DFT results

When fluorine interstitial at the 90-degree Si-core basal-plane Shockley partial in carborundum [P63mc] (4H polytype, Burgers vector 1/3⟨1-100⟩, line along ⟨11-20⟩, glide plane (0001), core structure: glide set, with the double-period reconstruction, one defect per 12.3 Å of line) is calculated with r²SCAN, the F nearest-neighbour distance at the dislocation core (q = +1) is 1.62 angstrom, the Löwdin Q(F), core site, charge state +1 is -0.40 e, the distance of the lowest-energy site from the dislocation core centre, charge state +1 is 1.4 angstrom and the excess Voronoi volume, in the undecorated dislocation core, of the lowest-energy site for defect charge +1 is 3.5 %.